Computed values

With G0W0@ωB97X-D3(BJ)//ωB97X-D3(BJ), we obtain for gaseous W(CO)4(N2) (name: tetracarbonyl(dinitrogen)tungsten) (remark: not checked against measurements) an ionization energy of occupied level 13, counted from the highest, degenerate levels grouped of 19.0 eV, an ionization energy of occupied level 14, counted from the highest, degenerate levels grouped of 20.4 eV, an ionization energy of occupied level 15, counted from the highest, degenerate levels grouped of 33.8 eV, an ionization energy of occupied level 16, counted from the highest, degenerate levels grouped of 34.6 eV and an ionization energy of occupied level 17, counted from the highest, degenerate levels grouped of 35.1 eV. With G0W0@ωB97X-D3(BJ)//ωB97X-D3(BJ), we obtain for gaseous NbF5(NCMe) (name: (acetonitrile)pentafluoroniobium) (remark: not checked against measurements) an ionization energy of occupied level 13, counted from the highest, degenerate levels grouped of 30.6 eV, an ionization energy of occupied level 14, counted from the highest, degenerate levels grouped of 34.9 eV and an ionization energy of occupied level 15, counted from the highest, degenerate levels grouped of 35.9 eV. With G0W0@ωB97X-D3(BJ)//ωB97X-D3(BJ), we obtain for gaseous GeCl3(Me-amd) (name: trichloro(N,N'-dimethylacetamidinato)germane) an ionization energy of occupied level 13, counted from the highest, degenerate levels grouped of 14.6 eV, an ionization energy of occupied level 14, counted from the highest, degenerate levels grouped of 15.0 eV, an ionization energy of occupied level 15, counted from the highest, degenerate levels grouped of 15.3 eV, an ionization energy of occupied level 16, counted from the highest, degenerate levels grouped of 16.4 eV, an ionization energy of occupied level 17, counted from the highest, degenerate levels grouped of 17.3 eV and an ionization energy of occupied level 18, counted from the highest, degenerate levels grouped of 17.6 eV. With G0W0@ωB97X-D3(BJ)//ωB97X-D3(BJ), we obtain for gaseous BCl(NMe2)2 (name: chlorobis(dimethylamino)borane) an ionization energy of occupied level 13, counted from the highest, degenerate levels grouped of 15.9 eV, an ionization energy of occupied level 14, counted from the highest, degenerate levels grouped of 16.6 eV and an ionization energy of occupied level 15, counted from the highest, degenerate levels grouped of 17.4 eV. Calculations on gaseous Ir(OH)2 (name: dihydroxoiridium) with G0W0@ωB97X-D3(BJ)//ωB97X-D3(BJ) (remark: not checked against measurements; a ground state's spin is unsure; spin-contaminated) yield an ionization energy of occupied level 13, counted from the highest, degenerate levels grouped of 31.2 eV and an ionization energy of occupied level 14, counted from the highest, degenerate levels grouped of 31.7 eV. With G0W0@ωB97X-D3(BJ)//ωB97X-D3(BJ), we obtain for gaseous W(O)Me2 (name: dimethyloxotungsten) (remark: not checked against measurements; a ground state's spin is unsure) an ionization energy of occupied level 13, counted from the highest, degenerate levels grouped of 27.9 eV. Calculations on gaseous SiMe2(NMe2) (name: (dimethylamido)dimethylsilicon) with G0W0@ωB97X-D3(BJ)//ωB97X-D3(BJ) (remark: not checked against measurements) yield an ionization energy of occupied level 13, counted from the highest, degenerate levels grouped of 16.8 eV, an ionization energy of occupied level 14, counted from the highest, degenerate levels grouped of 20.5 eV, an ionization energy of occupied level 15, counted from the highest, degenerate levels grouped of 22.0 eV, an ionization energy of occupied level 16, counted from the highest, degenerate levels grouped of 22.6 eV, an ionization energy of occupied level 17, counted from the highest, degenerate levels grouped of 23.0 eV and an ionization energy of occupied level 18, counted from the highest, degenerate levels grouped of 27.7 eV. Calculations on gaseous TiCp(NH2)3 (name: triamido(cyclopentadienyl)titanium) with G0W0@ωB97X-D3(BJ)//ωB97X-D3(BJ) (remark: not checked against measurements) yield an ionization energy of occupied level 13, counted from the highest, degenerate levels grouped of 18.0 eV, an ionization energy of occupied level 14, counted from the highest, degenerate levels grouped of 22.5 eV, an ionization energy of occupied level 15, counted from the highest, degenerate levels grouped of 25.0 eV and an ionization energy of occupied level 16, counted from the highest, degenerate levels grouped of 27.0 eV. With G0W0@ωB97X-D3(BJ)//ωB97X-D3(BJ), we obtain for gaseous BMe(NEtMe) (name: (ethylmethylamido)(methyl)boron) (remark: not checked against measurements) an ionization energy of occupied level 13, counted from the highest, degenerate levels grouped of 20.1 eV, an ionization energy of occupied level 14, counted from the highest, degenerate levels grouped of 22.3 eV, an ionization energy of occupied level 15, counted from the highest, degenerate levels grouped of 22.3 eV, an ionization energy of occupied level 16, counted from the highest, degenerate levels grouped of 24.2 eV and an ionization energy of occupied level 17, counted from the highest, degenerate levels grouped of 28.2 eV. With G0W0@ωB97X-D3(BJ)//ωB97X-D3(BJ), we obtain for gaseous IrO2(OH)2 (name: dihydroxodioxoiridium) (remark: not checked against measurements) an ionization energy of occupied level 13, counted from the highest, degenerate levels grouped of 16.5 eV, an ionization energy of occupied level 14, counted from the highest, degenerate levels grouped of 16.7 eV, an ionization energy of occupied level 15, counted from the highest, degenerate levels grouped of 17.5 eV, an ionization energy of occupied level 16, counted from the highest, degenerate levels grouped of 18.9 eV, an ionization energy of occupied level 17, counted from the highest, degenerate levels grouped of 29.5 eV and an ionization energy of occupied level 18, counted from the highest, degenerate levels grouped of 30.3 eV. With G0W0@ωB97X-D3(BJ)//ωB97X-D3(BJ), we obtain for gaseous Ta(NEtMe) (name: (ethylmethylamido)tantalum) (remark: not checked against measurements) an ionization energy of occupied level 13, counted from the highest, degenerate levels grouped of 15.9 eV, an ionization energy of occupied level 14, counted from the highest, degenerate levels grouped of 16.3 eV, an ionization energy of occupied level 15, counted from the highest, degenerate levels grouped of 19.4 eV, an ionization energy of occupied level 16, counted from the highest, degenerate levels grouped of 21.9 eV, an ionization energy of occupied level 17, counted from the highest, degenerate levels grouped of 24.0 eV and an ionization energy of occupied level 18, counted from the highest, degenerate levels grouped of 27.5 eV. With G0W0@ωB97X-D3(BJ)//ωB97X-D3(BJ), we obtain for gaseous IrCl3(NH2) (name: amidotrichloroiridium) (remark: not checked against measurements) an ionization energy of occupied level 13, counted from the highest, degenerate levels grouped of 13.5 eV, an ionization energy of occupied level 14, counted from the highest, degenerate levels grouped of 13.6 eV, an ionization energy of occupied level 15, counted from the highest, degenerate levels grouped of 14.2 eV, an ionization energy of occupied level 16, counted from the highest, degenerate levels grouped of 14.7 eV, an ionization energy of occupied level 17, counted from the highest, degenerate levels grouped of 17.1 eV and an ionization energy of occupied level 18, counted from the highest, degenerate levels grouped of 18.7 eV. Calculations on gaseous FeH2(CO)2 (name: dicarbonyldihydridoiron) with G0W0@ωB97X-D3(BJ)//ωB97X-D3(BJ) (remark: not checked against measurements) yield an ionization energy of occupied level 13, counted from the highest, degenerate levels grouped of 35.6 eV. With G0W0@ωB97X-D3(BJ)//ωB97X-D3(BJ), we obtain for gaseous SiF3(OAc) (name: (acetato)trifluorosilane) an ionization energy of occupied level 13, counted from the highest, degenerate levels grouped of 18.6 eV, an ionization energy of occupied level 14, counted from the highest, degenerate levels grouped of 18.7 eV and an ionization energy of occupied level 15, counted from the highest, degenerate levels grouped of 20.0 eV. Calculations on gaseous SiI(OMe)2 (name: iododimethoxosilicon) with G0W0@ωB97X-D3(BJ)//ωB97X-D3(BJ) (remark: not checked against measurements) yield an ionization energy of occupied level 13, counted from the highest, degenerate levels grouped of 16.1 eV, an ionization energy of occupied level 14, counted from the highest, degenerate levels grouped of 16.1 eV, an ionization energy of occupied level 15, counted from the highest, degenerate levels grouped of 16.8 eV, an ionization energy of occupied level 16, counted from the highest, degenerate levels grouped of 18.0 eV, an ionization energy of occupied level 17, counted from the highest, degenerate levels grouped of 21.1 eV and an ionization energy of occupied level 18, counted from the highest, degenerate levels grouped of 21.4 eV. With G0W0@ωB97X-D3(BJ)//ωB97X-D3(BJ), we obtain for gaseous Y(NMe2)3 (name: tris(dimethylamido)yttrium) (remark: not checked against measurements) an ionization energy of occupied level 13, counted from the highest, degenerate levels grouped of 26.5 eV and an ionization energy of occupied level 14, counted from the highest, degenerate levels grouped of 31.2 eV. With G0W0@ωB97X-D3(BJ)//ωB97X-D3(BJ), we obtain for gaseous Si(OH)(OtBu) (name: (tert-butoxo)(hydroxo)silicon) an ionization energy of occupied level 13, counted from the highest, degenerate levels grouped of 19.5 eV. With G0W0@ωB97X-D3(BJ)//ωB97X-D3(BJ), we obtain for gaseous Cr(acac) (name: (acetylacetonato)chromium) (remark: not checked against measurements) an ionization energy of occupied level 13, counted from the highest, degenerate levels grouped of 14.1 eV, an ionization energy of occupied level 14, counted from the highest, degenerate levels grouped of 14.4 eV, an ionization energy of occupied level 15, counted from the highest, degenerate levels grouped of 14.9 eV, an ionization energy of occupied level 16, counted from the highest, degenerate levels grouped of 15.8 eV, an ionization energy of occupied level 17, counted from the highest, degenerate levels grouped of 16.1 eV and an ionization energy of occupied level 18, counted from the highest, degenerate levels grouped of 17.2 eV. Calculations on gaseous nPrCOOH (name: butyric acid) with G0W0@ωB97X-D3(BJ)//ωB97X-D3(BJ) (remark: not checked against measurements) yield an ionization energy of occupied level 13, counted from the highest, degenerate levels grouped of 21.1 eV, an ionization energy of occupied level 14, counted from the highest, degenerate levels grouped of 23.4 eV, an ionization energy of occupied level 15, counted from the highest, degenerate levels grouped of 25.6 eV, an ionization energy of occupied level 16, counted from the highest, degenerate levels grouped of 31.6 eV and an ionization energy of occupied level 17, counted from the highest, degenerate levels grouped of 34.2 eV. With G0W0@ωB97X-D3(BJ)//ωB97X-D3(BJ), we obtain for gaseous CuCl(SMe2) (name: chloro(dimethyl sulfide)copper) (remark: not checked against measurements) an ionization energy of occupied level 13, counted from the highest, degenerate levels grouped of 21.2 eV, an ionization energy of occupied level 14, counted from the highest, degenerate levels grouped of 22.4 eV, an ionization energy of occupied level 15, counted from the highest, degenerate levels grouped of 24.2 eV and an ionization energy of occupied level 16, counted from the highest, degenerate levels grouped of 26.6 eV. With G0W0@ωB97X-D3(BJ)//ωB97X-D3(BJ), we obtain for gaseous Ru(C2Me2)(CO)4 (name: (2-butyne)tetracarbonylruthenium) (remark: not checked against measurements) an ionization energy of occupied level 13, counted from the highest, degenerate levels grouped of 15.6 eV, an ionization energy of occupied level 14, counted from the highest, degenerate levels grouped of 16.2 eV, an ionization energy of occupied level 15, counted from the highest, degenerate levels grouped of 16.2 eV, an ionization energy of occupied level 16, counted from the highest, degenerate levels grouped of 16.5 eV, an ionization energy of occupied level 17, counted from the highest, degenerate levels grouped of 18.7 eV and an ionization energy of occupied level 18, counted from the highest, degenerate levels grouped of 19.1 eV. Calculations on gaseous Ru(CO)3(PMe3) (name: tricarbonyl(trimethylphosphine)ruthenium) with G0W0@ωB97X-D3(BJ)//ωB97X-D3(BJ) (remark: not checked against measurements) yield an ionization energy of occupied level 13, counted from the highest, degenerate levels grouped of 16.0 eV, an ionization energy of occupied level 14, counted from the highest, degenerate levels grouped of 17.9 eV, an ionization energy of occupied level 15, counted from the highest, degenerate levels grouped of 18.4 eV, an ionization energy of occupied level 16, counted from the highest, degenerate levels grouped of 18.6 eV, an ionization energy of occupied level 17, counted from the highest, degenerate levels grouped of 23.1 eV and an ionization energy of occupied level 18, counted from the highest, degenerate levels grouped of 25.0 eV. With G0W0@ωB97X-D3(BJ)//ωB97X-D3(BJ), we obtain for gaseous BrF2 (name: bromine difluoride) (remark: not checked against measurements) an ionization energy of occupied level 13, counted from the highest, degenerate levels grouped of 26.1 eV, an ionization energy of occupied level 14, counted from the highest, degenerate levels grouped of 27.1 eV, an ionization energy of occupied level 15, counted from the highest, degenerate levels grouped of 36.4 eV and an ionization energy of occupied level 16, counted from the highest, degenerate levels grouped of 37.0 eV. With G0W0@ωB97X-D3(BJ)//ωB97X-D3(BJ), we obtain for gaseous As(NCO)3 (name: tris(isocyanato)arsine) (remark: not checked against measurements) an ionization energy of occupied level 13, counted from the highest, degenerate levels grouped of 23.1 eV, an ionization energy of occupied level 14, counted from the highest, degenerate levels grouped of 29.3 eV, an ionization energy of occupied level 15, counted from the highest, degenerate levels grouped of 29.9 eV and an ionization energy of occupied level 16, counted from the highest, degenerate levels grouped of 34.6 eV.